Crystal & Case & Functional & Remark & Infrared band strength per cell, summed over the two in-plane axes [km/mol] \\
\hline
a-SiO2 with 4.1 surface OH sites per nm² & band of the O-H stretch of hydrogen-bonded OH bonded to Si (the 3rd highest in wavenumber of 3 such; one mode per cell) at the reacting site after the step O-H* + SiMe3(OEt) → O-SiMe2(OEt)* + CH4, cell covering 1.5 square nanometres & PBEsol & not checked against measurements; one small patch, and a learned potential made the glass; the product may have lower forms; rough, from few k-points & 2700 \\